First-principles data

r2SCAN meta-GGA predicts that PtWZn (No. 216) has a ρ_calc of 14.30 g/cm^3, an E_hull (compound itself excluded from the hull) of 467 meV atom⁻¹, a cohesive energy per atom of 4.99 eV per atom and a density of states at the Fermi level of 0.04 per eV per atom.
r2SCAN+rVV10 predicts that C4CuKPt (No. 67) has a ρ_calc of 4.90 g/cm^3, a cohesive energy per atom of 6.02 eV per atom and a density of states at the Fermi level of 0.296 per eV per atom.
rev-vdW-DF2 predicts that C11F24Ge (No. 7) (without spin polarization) has a ρ_calc of 2.19 g/cm^3.
r2SCAN meta-GGA predicts that MgO4SiZn (No. 62) has a ρ_calc of 4.12 g/cm^3, an E_hull (compound itself excluded from the hull) of 28 meV atom⁻¹ and a cohesive energy per atom of 5.39 eV per atom.